DFT results

According to r2SCAN+U, Bi₃FeO₇ (bismuth iron oxide) (P2₁, no. 4) has a hole effective mass at 5° from the c axis of 1.1 m0, a hole effective mass along b of 1.1 m0 and a hole effective mass at 5 degrees from the direction perpendicular to the bc plane of 8.1 m0.
According to r2SCAN, ZnSO₄ (Cmcm, no. 63) has a mean Zn Bader volume of 8.8 Å^3, a mean S Bader volume of 3.5 Å^3 and a mean O Bader volume of 13.6 Å^3.